Calculated properties

PET-OMAD-S+D3(BJ) (machine-learned potential) run on Hf₂S₆Sn (C2/m) finished: shear modulus (Hill average) = 29.02 GPa, Young's modulus (Hill average) = 71.84 GPa, Poisson's ratio (Hill average) = 0.238
GGA-PBE run on Ge₃In₄O₁₄Si (R-3m) finished: shear modulus (Hill average) = 79.89 GPa, Young's modulus (Hill average) = 211.5 GPa, highest zone-centre vibration of the computed cell = 797.7 cm⁻¹, Poisson's ratio (Hill average) = 0.324, longitudinal speed of sound in a polycrystal = 6.826 km/s, transverse speed of sound in a polycrystal = 3.486 km/s
GGA-PBE run on corundum-type indium oxide finished: shear modulus (Hill average) = 59.29 GPa, Young's modulus (Hill average) = 157.2 GPa, elastic constant C11 = 257.4 GPa, elastic constant C12 = 133.0 GPa, elastic constant C13 = 98.89 GPa, elastic constant C33 = 198.0 GPa; vs measured: In2O3 (phase not stated): Young's modulus = 160.03 GPa (film, 298 K, crystallised by plasma bombardment at -800 V bias, on glass, 30 nm indentation depth, nanoindentation)
MACE-MPA-0 (machine-learned potential) run on Sn₃Te₂ (P2₁/m) finished: shear modulus (Hill average) = 8.45 GPa, Young's modulus (Hill average) = 23.25 GPa